First-principles data

Formula	Space group	System	Method	Remark	Result
NaLiTa2O6	R3	molybdenum dopant on a tantalum site (Mo_Ta) (site 1 of 2), 1 out of 8	PBEsol	doubtful	net spin moment of the cell 0.332 μB; largest spin moment on one atom 0.219 μB
Pb2WMoO8	C2	indium dopant on a lead site (In_Pb) (site 1 of 2), 1 out of 4	r2SCAN	-	net spin moment of the cell 1 μB; largest spin moment on one atom 0.444 μB
rock-salt lead monotelluride	Fm-3m	neutral lead vacancy (V_Pb), periodic cell with 32 atoms	r²SCAN+rVV10	doubtful: the moment doesn't fit the electron count, so bands are partly filled on this k-mesh	net spin moment of the cell 0.665 μB; largest spin moment on one atom 0.038 μB
Al3InSb4	P-43m	neutral In vacancy, 32-atom cell	PBEsol0	-	net spin moment of the cell 3 μB; largest spin moment on one atom 0.229 μB
Al3PAs2	I-4m2	neutral P vacancy, 30-atom cell	r2SCAN	-	net spin moment of the cell 0.999 μB; largest spin moment on one atom 0.047 μB
ScInN2	P4/nmm	neutral scandium vacancy (V_Sc), periodic cell with 32 atoms	HSE06	doubtful	net spin moment of the cell 3 μB; largest spin moment on one atom 0.377 μB
GaAlNP	P3m1	lead dopant on an aluminum site (Pb_Al) (3-fold site), 1 out of 8	HSE06	doubtful	net spin moment of the cell 1 μB
zirconium titanate (ZrTiO4)	P21	niobium dopant on a titanium site (Nb_Ti), 1 out of 4	LAK	-	net spin moment of the cell 1 μB; largest spin moment on one atom 0.356 μB
pyrite-type CdS2	Pa-3	chlorine dopant on a sulfur site (Cl_S), Cl doping level: 12.5%	PBE	doubtful: the moment doesn't fit the electron count, so bands are partly filled on this k-mesh	net spin moment of the cell 0.657 μB; largest spin moment on one atom 0.256 μB
β-gallium sesquioxide	C2/m	nitrogen dopant on an oxygen site (N_O) (site 3 of 3), 1 out of 18	r2SCAN	-	net spin moment of the cell 1 μB; largest spin moment on one atom 0.641 μB
Si3H	-	neutral hydrogen vacancy (V_H) in a sheet, periodic cell with 32 atoms	vdW-DF2	-	net spin moment of the cell 1 μB; largest spin moment on one atom 0.653 μB
Li2TaSbO6	R3	hafnium dopant on a tantalum site (Hf_Ta), 1 out of 4	LDA	-	net spin moment of the cell 0.908 μB; largest spin moment on one atom 0.054 μB
In2PAs	R3m	neutral indium vacancy (V_In) (next to 1 As and 3 P), periodic cell with 28 atoms	LDA	doubtful: the moment doesn't fit the electron count, so bands are partly filled on this k-mesh	net spin moment of the cell 1.619 μB; largest spin moment on one atom 0.274 μB
cubic calcium difluoride	-	neutral calcium vacancy (V_Ca), periodic cell with 24 atoms	LDA	-	net spin moment of the cell 2 μB; largest spin moment on one atom 0.194 μB
GeSi5N8	R-3m	indium dopant on a germanium site (In_Ge), 1 out of 4	LDA	doubtful	net spin moment of the cell 0.000 μB; largest spin moment on one atom 0.000 μB
VFeSb	F-43m	neutral iron vacancy (Vac_Fe), periodic cell with 24 atoms	r2SCAN	doubtful	net spin moment of the cell 2 μB; largest spin moment on one atom 1.721 μB
Zn2GeSiN4	Pc	neutral nitrogen vacancy (V_N) (site 2 of 4), periodic cell with 32 atoms	revPBE+D3	-	net spin moment of the cell 1 μB; largest spin moment on one atom 0.303 μB
RbKNb2O6	Amm2	nitrogen dopant on an oxygen site (N_O) (site 4 of 4), N doping level: 8.33%	PBEsol	-	net spin moment of the cell 1 μB; largest spin moment on one atom 0.517 μB
layered lithium niobite	-	zirconium dopant on a niobium site (Zr_Nb), doped at 1 in 8, biaxially strained by +1% in the (0001) plane	r2SCAN	doubtful	net spin moment of the cell 0.310 μB; largest spin moment on one atom 0.063 μB
SiGe3N4O2	P1	sulfur dopant on a nitrogen site (S_N) (site 2 of 4), 1 out of 12	LDA	doubtful	net spin moment of the cell 0.316 μB; largest spin moment on one atom 0.100 μB
bismuth oxysulphide (Bi2O2S)	I4/mmm	nitrogen dopant on an oxygen site (N_O), 1 out of 10	LAK	-	net spin moment of the cell 1 μB; largest spin moment on one atom 0.149 μB
GaAlAsSb	P3m1	cadmium dopant on an aluminum site (Cd_Al), 1 out of 9	r2SCAN	doubtful	net spin moment of the cell 0.250 μB; largest spin moment on one atom 0.023 μB
2H-carborundum	P63mc	neutral silicon vacancy (V_Si), periodic cell with 48 atoms	HSE06+D3(BJ)-ATM	-	net spin moment of the cell 2 μB; largest spin moment on one atom 0.344 μB
LiVF3	R3c	Ti substituting for V, 25% Ti	WC	-	net spin moment of the cell 11 μB; largest spin moment on one atom 2.603 μB
Ga6P5As	R3	lead dopant on a gallium site (Pb_Ga) (site 3 of 4), 1 out of 12	r2SCAN	doubtful	net spin moment of the cell 0.250 μB; largest spin moment on one atom 0.026 μB
SiGe5N8	Pm	neutral N vacancy (site 3 of 8), 28-atom cell	SCAN	doubtful: the moment doesn't fit the electron count, so bands are partly filled on this k-mesh	net spin moment of the cell 0.500 μB; largest spin moment on one atom 0.075 μB
hafnium zirconate (HfZrO4)	P-4m2	bismuth dopant on a hafnium site (Bi_Hf), Bi doping level: 25%	r2SCAN	-	net spin moment of the cell 1 μB; largest spin moment on one atom 0.177 μB
LiNiVO4	Cmcm	Pb substituting for Li, 1 in 4	vdW-DF-C09	-	net spin moment of the cell 7 μB; largest spin moment on one atom 1.433 μB
ZrSe2	P-3m1	Sb substituting for Se, under +0.75% of biaxial strain in the (0001) plane, 1 in 18	LDA	doubtful	net spin moment of the cell 0.000 μB; largest spin moment on one atom 0.000 μB
trigermanium tetranitride (Ge3N4)	I-43d	gallium dopant on a germanium site (Ga_Ge), 1 out of 12	revPBE	-	net spin moment of the cell 1 μB; largest spin moment on one atom 0.036 μB
CuFeMn2O6	R3	neutral oxygen vacancy (V_O) (3-fold site), periodic cell with 40 atoms	PBEsol	-	net spin moment of the cell 6 μB; largest spin moment on one atom 3.305 μB
skutterudite iridium triantimonide	-	lead dopant on an antimony site (Pb_Sb), 1 out of 24	r2SCAN	doubtful	net spin moment of the cell 0.111 μB; largest spin moment on one atom 0.015 μB